{"formula": "Mg2ScPb intermetallic", "sg": "P4/mmm", "xc": "HSE", "energy of formation [eV/atom]": -0.3}
{"formula": "Si3Ge7", "sg": "R3m", "case": "+2% biaxial strain in the (0001) plane, other dimensions held", "xc": "Tersoff (force field)", "lowest optical phonon at the zone centre (negative if imaginary) [cm⁻¹]": 62.77}
{"formula": "KCdSb", "sg": "P63/mmc", "xc": "HSE", "volume [Å³/atom]": 35}
{"formula": "Ga2Al2PSb3", "sg": "Pmm2", "xc": "PET-MAD-S 1.6 (machine-learned potential)", "remark": "without LO-TO splitting", "top optical phonon [cm-1]": 398}